First-principles data

Within BEEF-vdW, rhombohedral BaCa2Zn2Ga2 in R-3m is found to have an electronic DOS in a window of about ±0.2 eV centered on the Fermi energy of 0.469 states/eV per atom.
A neutral Ga-on-Cu antisite in CuCd2GaTe4 in I-42m (32-atom cell) was studied in r2SCAN, where its average outward displacement of the defect's nearest neighbors equals 0.095 Å and its largest atomic shift in the host crystal equals 0.110 Å.
Within LDA, hexagonal Ta8RuAlC6 in P-6m2 is found to have an electronic DOS in a window of about ±0.4 eV centered on the Fermi energy of 0.346 states/eV per atom.
Within r²SCAN+rVV10, a substitutional Lu impurity at the Hf site in monoclinic Ba2HfSe4 in P21/m (1 out of 4) (remark: doubtful) is found to have an energy of substitution of 0.84 eV.
Na2TcI6 in R-3 was studied in r²SCAN+rVV10, where its a equals 7.501 Å and its c lattice constant equals 18.84 Å.
Within HISS, tetragonal SrAgCu in I-4m2 is found to have an electronic DOS in a window of about ±0.2 eV centered on the Fermi energy of 0.348 states/eV per atom.
Within r²SCAN+D3(BJ)-ATM, a neutral Cd vacancy defect in a sheet of VCdI4 (36 atoms per supercell) is found to have a total spin moment per cell of 16 Bohr magnetons and a maximum spin magnetic moment on a single atom of 2.751 Bohr magnetons.
Within TM, Rb4Al3In3 in Imm2 (remark: doubtful: it includes the strain energy of another functional's geometry) is found to have a ΔEf of 0.04 eV per atom.
triclinic Re4Al11 in P-1 was studied in r2SCAN, where its electronic DOS in a window of about ±0.4 eV centered on the Fermi energy equals 0.204 states/eV per atom.
Within r²SCAN+SOC, the (110) surface of BaAg3Sb2 in C2/m (13.2 Å film) is found to have a workfunction of 3.44 eV.
A substitutional Zn impurity at the Al site (site 2 of 2) in tetragonal TaCo4Al3 in I4/mmm (1 out of 12) was studied in r2SCAN (remark: doubtful), where its energy of substitution equals 1.35 eV.
Within PET-OMat-S (machine-learned potential), a substitutional S impurity at the Sb site (7-fold site) in monoclinic Ba5Sb4 in P21/c (1 out of 16) is found to have an energy of substitution of -1.61 eV.
Within r²SCAN+SOC, trigonal Sr6Pt2Au(11-20) surface in P-31m (3.7 Å slab) is found to have a workfunction of 2.60 eV.
Within HISS, tetragonal Pd3NiCu2(110) surface in P4/mmm (4.1 Å slab) is found to have an electronic DOS in a window of about ±0.2 eV centered on the Fermi energy of 0.254 states/eV per atom, a spin polarisation in the vicinity of the Fermi level of -34.53 % and a maximum spin magnetic moment on a single atom of 1.692 Bohr magnetons.
La4B2O2N3 in Cm was studied in TPSS, where its electronic DOS in a window of about ±0.4 eV centered on the Fermi energy equals 0.284 states/eV per atom.
Within PBEsol, a neutral O interstitial in Co3GaGe2 in P6/mmm (36-atom cell, from the pure elements) (remark: doubtful) is found to have a defect formation enthalpy ΔHf of -0.21 eV.
Within HSE06, Br substituting for Se (next to 1 Cd, 2 Pb and 3 Sn) in PbCdSn2Se4 in P2/m (1 in 16) is found to have a computed HOMO-LUMO gap of 0.000 eV.
tetragonal Ir2Ni(001) surface in I4/mmm (10.8 Å slab) was studied in vdW-DF3-opt1, where its electronic DOS in a window of about ±0.2 eV centered on the Fermi energy equals 1.623 states/eV per atom.
Within PBEsol, monoclinic MoPO4F in C2/c (remark: doubtful: the cells may be in different spin or electronic states, so their differences needn't come from the stated change) is found to have a cell volume per atom of 12.9 Å3/atom.
The (010) surface of Ir2S3 in Pbcn (6.0 Å film) was studied in N12-SX (remark: doubtful: the run may have ended in a false, metastable or unconverged electronic or spin state), where its workfunction equals 5.37 eV.
Within HSE06, tetragonal YbAu2(110) surface in I4/mmm (10.3 Å slab) (remark: doubtful: it includes the strain energy of another functional's geometry) is found to have a surface formation energy of 0.58 J/m2.
Within LDA, Al substituting for Si (next to 2 Nb, 9 Si and 3 W) in Nb2WSi6 in C222 (16.7% Al) is found to have an electronic DOS in a window of about ±0.4 eV centered on the Fermi energy of 0.328 states/eV per atom.
Within LDA, trigonal WMoC in P-3m1 (remark: doubtful: it includes the strain energy of another functional's geometry) is found to have a ΔEf of -0.09 eV per atom.
Within HSE06, monoclinic Sc2In2Ga3N7 in Cm is found to have a cell volume per atom of 10.9 Å3/atom.
A substitutional Mo impurity at the W site in tetragonal WFeCo2 in P4/mmm (1 out of 8) was studied in optB88-vdW, where its electronic DOS in a window of about ±0.4 eV centered on the Fermi energy equals 0.974 states/eV per atom.
monoclinic Hf3Co4Ge4 in C2/m was studied in r2SCAN, where its a equals 7.590 Å, its cell length b equals 12.78 Å and its c lattice constant equals 3.792 Å.
La3Pd8Cu in Cm was studied in PBEsol, where its electronic DOS in a window of about ±0.4 eV centered on the Fermi energy equals 0.460 states/eV per atom.
Within PET-OMat-S (machine-learned potential), a neutral P-on-As antisite in monoclinic In2GaP2As in Cm (36-atom supercell, referenced to the pure elements) is found to have a defect formation enthalpy ΔHf of -0.07 eV.
orthorhombic Ti2MoGe2Si4(001) surface in C222 (19.6 Å slab) was studied in HSE06 (remark: doubtful: it includes the strain energy of another functional's geometry), where its surface formation energy equals 2.29 J/m2.
Within PBEsol, Mo substituting for W (next to 1 C and 5 N) in NbW3CN3 in Cm (1 in 9) is found to have an energy of substitution of -0.38 eV.
Within HSE12, a freestanding sheet of rhombohedral MgTe in R-3m (4L) is found to have a computed energy gap of 3.27 eV. In the lab, bulk MgTe (phase not stated) shows a band gap of 3.49 eV.
A neutral Fe vacancy defect in monoclinic LiMgFeO3 in C2 (36 atoms per supercell) was studied in HSE06, where its computed largest Eg near the Fermi energy equals 1.681 eV, its computed HOMO-LUMO gap equals 1.681 eV, its total spin moment per cell equals 2 Bohr magnetons and its maximum spin magnetic moment on a single atom equals 4.108 Bohr magnetons.